DFT results

formula; symmetry; case; theory; result
NiPt2Sn4; R-3m, #166; -; r²SCAN; "ρ 10.78 g/cm³; ΔE vs. competing phases 25 meV per atom; atomisation energy per atom 4.56 eV per atom; Fermi-level density of states 0.32 per eV per atom"
Ag2ScInTe4; I-42m, #121; -; r2SCAN+rVV10; bulk elastic modulus 45 GPa
YBiO4; P2/c, #13; -; r2SCAN+rVV10; magnetic moment per atom 0.00 Bohr magnetons per atom
LiFeAs; P4/nmm, #129; double counting: fixed, bands: r2scan, kelvin: 600, wavelength: 5000; r2SCAN+DMFT at 600 K with no U on the anions and a fixed double counting; "computed paramagnetic-state gap in the dynamical mean-field theory calculation of optical properties 0.0 eV; DMFT reflectance at 5000 nm 67 %; DMFT absorption coefficient at 5000 nm 15.0 per μm; DMFT optical spectral weight below 0.5 eV relative to band theory 84 %; solar absorptance α_s of a planar surface (DMFT) 55 %; daylight transmittance of a 10 nm film of the metal from dynamical mean-field theory 45 %"
Ta2O3N; Pn-3m; -; r²SCAN; magnetic moment per atom 0.17 Bohr magnetons per atom
BaSr2Ti2GeO9; P4/mmm, #123; -; HSE; computed E_g 3.26 eV
Bi4CuSnIr7Te2Se9; P1, #1; temperature: 300; Boltzmann equation in PET-MAD, on a structure that the potential relaxed and DFT didn't; "average phonon thermal conductivity at room temperature from Boltzmann transport with an ML potential 2.71 W m⁻¹ K⁻¹; κ_ph at room temperature along the most thermally conductive direction, from the BTE using a machine learning potential (MLP) 2.98 W m⁻¹ K⁻¹; lowest principal lattice thermal conductivity (LTC) at room temperature from a phonon BTE calculation with a machine learning potential (MLP) 2.44 W m⁻¹ K⁻¹; ratio of maximum to minimum directional lattice thermal conductivity at room temperature from the Boltzmann transport equation with a machine learning interatomic potential 1.22; isotropic average of κ_l at room temperature in the absence of isotopic disorder (MLFF-based Boltzmann transport calculation) 2.73 W m⁻¹ K⁻¹; mean relative phonon linewidth at room temperature (BTE, machine-learning potential) 1.53 %"
ZrSn7O16; P2/m; temperature: 300; r²SCAN; κ_L along c at room temperature (r2SCAN-BTE) 27.11 W m⁻¹ K⁻¹
K5Cu3O4; P2_1, #4; -; r2SCAN+U; four-phonon contribution to the total scattering rate of heat-carrying phonons at room temperature (BTE, r2SCAN+U) 20.0 %
Sc2O3 (11-20) surface; R-3c, #167; -; r²SCAN; γ_surf 1.67 J/m^2
LaTiN2; Pnma, #62; -; r²SCAN; "rigidity modulus 96 GPa; Young's modulus of elasticity 241 GPa"
HfSe2S; P2_1/m, #11; -; r2SCAN+rVV10; "ρ 6.86 g/cm³; ΔE vs. competing phases -6 meV per atom; atomisation energy per atom 5.06 eV per atom"
MoOsB4; P-6m2, #187; -; r²SCAN; "TDDFT absorption depth at 30.4 nm 17.5 nm; TDDFT absorption depth at 58.4 nm 5.7 nm; reflectance at a wavelength of 30.4 nm from time-dependent density functional theory 0.98 %; reflectance at a wavelength of 58.4 nm from time-dependent density functional theory 45.1 %"
Y3CO; Fddd, #70; spin-orbit: if heavy; r²SCAN; "ω_log 24.5 meV; r2SCAN λ⟨ω²⟩ with spin-orbit correction where applied 337 meV²"
Zn2GeS4; I-42m, #121; -; r²SCAN; magnetic moment per atom 0.00 Bohr magnetons per atom
BNSO3F4; P1, #1; -; a learned potential, harmonic, on a structure that the potential relaxed and DFT didn't; "wavenumber of the lowest-lying q = 0 optical phonon computed with an ML potential (negative for an unstable mode) 49 cm^-1; highest Γ-point phonon frequency without LO-TO splitting (machine-learning potential) 2402 cm^-1; lowest phonon frequency at cell-doubling wavevectors from a machine-learning potential (negative if imaginary) 14 cm^-1; largest imaginary phonon frequency from a machine-learning potential (given as negative, 0 if none) 0 cm^-1; highest phonon frequency from a machine-learned interatomic potential 2404 cm^-1; average vibrational frequency calculated with a machine-learned force field 461 cm^-1"